chalcopyrite zinc tin nitride (I-42d, tetragonal)
functional: HSE06
calculated energy gap: 1.19 eV

ZrSnW₃N₆ (P-3, trigonal)
functional: r²SCAN+rVV10
ΔHf: -0.77 eV atom⁻¹

Ti₂Sn (P6₃/mmc, hexagonal)
functional: r2SCAN
shear modulus G: 67 GPa
Young's modulus: 170 GPa

lithium aluminum disulfide (Pna2₁, orthorhombic)
functional: r2SCAN
ΔHf: -1.48 eV atom⁻¹

U2OsGa3 (P63/mmc)
functional: r2SCAN
ρ_calc: 12.99 g/cm3
energy relative to competing phases: -20 meV atom⁻¹
E_coh per atom: 4.99 eV atom⁻¹
electronic density of states at the Fermi level N(EF): 0.82 per eV per atom

Ru3Bi5 (P21/m)
functional: r²SCAN+rVV10
ρ_calc: 10.67 g/cm3
energy relative to competing phases: 52 meV atom⁻¹
E_coh per atom: 4.05 eV atom⁻¹
electronic density of states at the Fermi level N(EF): 0.47 per eV per atom

LaMg₂AsS₅ (P-1, triclinic)
functional: r²SCAN+rVV10
ρ_calc: 3.59 g/cm3
energy relative to competing phases: 95 meV atom⁻¹
E_coh per atom: 4.35 eV atom⁻¹

Ta₃V (Pm, monoclinic)
functional: r2SCAN
ΔHf: -0.03 eV atom⁻¹

Sr2ZnGeS5 (Pbca)
functional: r2SCAN
calculated smallest direct gap: 2.56 eV

CaZrAs (P4/nmm, tetragonal)
functional: r2SCAN
ρ_calc: 4.88 g/cm3
E_coh per atom: 4.62 eV atom⁻¹
electronic density of states at the Fermi level N(EF): 0.238 per eV per atom

HfMn₂C₂ (R-3m, rhombohedral)
functional: r2SCAN
volume: 11.3 Å³/atom

PrZn3MnN4 (P1)
functional: r2SCAN
ρ_calc: 6.66 g/cm3

InGaV2O6 (C2/m)
functional: r²SCAN+U
ΔHf: -2.28 eV atom⁻¹

Cu2Ga2O5 (Pna21)
functional: r2SCAN
largest atom-resolved magnetic moment: 0.65 μ_B
magnetization: 0.00 T
energy of the lowest non-ferromagnetic order relative to the ferromagnetic state: -2 meV per magnetic atom

NbNi2As3 (Pmc21)
functional: r²SCAN+rVV10
calculated energy gap: 0.00 eV

TcAu₂Tl₅ (P4/nmm, tetragonal)
functional: r2SCAN
calculated energy gap: 0.00 eV

TcMn₆Os (Amm2, orthorhombic), double counting: fixed, kelvin: 600
functional: PBEsol+DMFT at 600 K with a fixed double counting
relative DMFT spectral weight of the magnetic ions at the poorer gap edge (taken as 0 for no gap or a gap set by a wide band): 0.00 %

ZnGaSi₂P₄ (C2, monoclinic)
functional: r²SCAN+rVV10
calculated energy gap: 1.20 eV

TiV₄W₃ (P-4m2, tetragonal)
functional: r2SCAN
shear modulus G: 66 GPa
Young's modulus: 178 GPa

Ti₃Mo (R-3m, rhombohedral)
functional: r2SCAN
largest atom-resolved magnetic moment: 1.10 μ_B
magnetization: 0.49 T
abs((N_↑ − N_↓)/(N_↑ + N_↓)) at EF: 25 %
energy of the lowest non-ferromagnetic order relative to the ferromagnetic state: 30.1 meV per magnetic atom

Li₁₁CoGa₄ (P-43m, cubic)
functional: r2SCAN
volume: 15.2 Å³/atom

La₂FeTiPN₃(001) (P4/nmm, tetragonal)
functional: r2SCAN
E_surf: 1.13 J m-2

Y₈Ti₅Tc₃O₂₈ (R-3m, rhombohedral)
functional: r²SCAN+U
total magnetic moment per atom: 0.00 Bohr magnetons per atom

MnMo₂O₇ (C2/c, monoclinic)
functional: HSE06
calculated energy gap: 3.05 eV